{"formula": "indium gallium zinc oxide (ZnInGaO₄)", "sg": "R3m, No. 160", "case": "Mn at the Zn position, ordered cell, 1 × 10²⁰ defects per cm³, each with charge +3 and 2 unpaired electrons, no phonon scattering by free carriers", "xc": "PBEsol (partly with r2SCAN force constants) + T-matrix and Boltzmann transport", "remark": "the same calculation in r2SCAN missed its lab check on dopants that give free carriers; the defect's scattering is probably a little low; leaves out scattering by the defect's spin or reorientation; the real, disordered material conducts heat much less well", "mean phonon-defect scattering rate (0.5 THz) [ns⁻¹]": 0.085, "mean phonon-defect scattering rate (1 THz) [ns⁻¹]": 2.1, "mean phonon-defect scattering rate (1.5 THz) [ns⁻¹]": 20, "mean phonon-defect scattering rate (2 THz) [ns⁻¹]": 140, "mean phonon-defect scattering rate (3 THz) [ns⁻¹]": 99, "mean phonon-defect scattering rate (4 THz) [ns⁻¹]": 110}
{"formula": "wurtzite ZnO", "sg": "P63mc", "case": "N on O's site, neutral, 1 unpaired electron, 1e20 defects/cm³", "xc": "HSE06 (partly with r2SCAN force constants) + T-matrix and Boltzmann transport", "remark": "the same calculation in r2SCAN missed its lab check; leaves out scattering by the defect's spin or reorientation; the change in the bonds probably reaches beyond the atoms calculated; the longest shear waves are probably too slow", "mean phonon-defect scattering rate (0.5 THz) [ns⁻¹]": 0.34, "mean phonon-defect scattering rate (1 THz) [ns⁻¹]": 3.5}
{"formula": "β-gallium oxide", "sg": "C2/m, No. 12", "case": "C in an interstitial position, charge +4, defect conc. 1E20 cm-3, w/o free-carrier scattering", "xc": "r2SCAN + T-matrix and Boltzmann transport", "remark": "this method missed its lab check on dopants that give free carriers; the defect's scattering is probably a little low", "mean phonon-defect scattering rate (1.5 THz) [ns⁻¹]": 110, "mean phonon-defect scattering rate (2 THz) [ns⁻¹]": 110, "mean phonon-defect scattering rate (3 THz) [ns⁻¹]": 260, "mean phonon-defect scattering rate (4 THz) [ns⁻¹]": 200, "mean phonon-defect scattering rate (6 THz) [ns⁻¹]": 210}